Formula; Symmetry; System; experiment; Functional; Remark; Formation energy [eV per atom]
GdAgO; P4/nmm, no. 129; -; -; DFT-r2SCAN; -; -2.10
BaLaN; P4/nmm, no. 129; -; -; BLYP; -; -0.93
LaHfNi; P4/nmm, no. 129; -; -; r²SCAN-L; -; -0.30
MgSn2HgTe4; P2/m; -; -; vdW-DF3-opt1; doubtful: it includes the strain energy of another functional's geometry; -0.36
In4AlAs5; Imm2; -; -; DFT-PBEsol; -; -0.24
Ba5Bi2O2; P4/mmm, no. 123; -; -; WC; -; -1.82
CaMg2AsP; P3m1, no. 156; (1,1) superlattice; -; DFT-PBEsol; -; -0.95
SnAsSe; Pnna, no. 52; -; -; PET-OMat-S+D3(BJ) (machine-learned potential); -; -0.16
Sc2InSb; R-3m, no. 166; -; -; MACE-MPA-0 (machine-learned potential); -; -0.52
Sr2InNbO6; Fm-3m; -; -; optB88-vdW; -; -2.92
WNbGe2; P-6m2, no. 187; -; -; DFT-HSE06; doubtful: it includes the strain energy of another functional's geometry; -0.02
Sc2PdAg; Fm-3m; -; -; WC; -; -0.62
Fe2P; I4/mcm, no. 140; -; Fe2P (P-62m): formation enthalpy = -161 kJ/mol (298 K); DFT-r2SCAN; -; -0.09
Ti3NbB4; Cm, no. 8; -; -; optB86b-vdW; doubtful: it includes the strain energy of another functional's geometry; -0.85
SrTaN2; R-3m, no. 166; -; -; DFT (LDA); doubtful: it includes the strain energy of another functional's geometry; -1.69
Ca4CoCuAg2N2; I4/mmm, no. 139; -; -; DFT-r2SCAN; -; -0.48
GaAlNSb; P3m1, no. 156; -; -; DFT-PBEsol; -; -0.36
Pb6CdSTe6; R3m, no. 160; -; -; DFT (LDA); doubtful: it includes the strain energy of another functional's geometry; -0.35
Cu3P; P6_322, no. 182; -; Cu3P (P63cm): formation enthalpy = -0.3925 eV/atom (298 K); DFT-r2SCAN; -; 0.11
ordered TiSi0.25Ge0.75Te; I-42m, no. 121; -; -; vdW-DF3-opt2; doubtful: it relaxed to a cell whose proportions differ from the given one's by over 8%; -0.61
GaAl6BN8; P-4m2, no. 115; -; -; DFT-r2SCAN; -; -1.39
BeGeN2; I-42d; -; -; DFT (LDA); -; -0.91
OsPd5; Cmmm, no. 65; -; -; r²SCAN+rVV10; -; 0.18
CaZnSi; P4/nmm; -; -; DFT-PBEsol; -; -0.44